Calculated properties

Formula; Space group; Functional; Js [T]
KTl2CrBr6; R-3; r²SCAN+U+rVV10; 0.11